trigonal Li1 Na1 Nb2 S4 (#164) by LDA → elastic-constant Debye temperature TD 481.6 K
orthorhombic Al1 In1 S2 (#46) by r2SCAN+D3(BJ) → electron effective mass m* 0.34 m_0
LaAlSeS (Pm), +1.6% biaxial strain in the (001) plane by LDA → volume per atom 22.8 Å3/atom
orthorhombic S1 Sn1 Te1 (#24), [100] axis strained by -3%, remaining dimensions unchanged by HSE06 → computed direct band gap 1.760 eV, energy relative to the unstrained structure 2.909 meV per atom, σ (uniaxial, tension positive) -0.882 GPa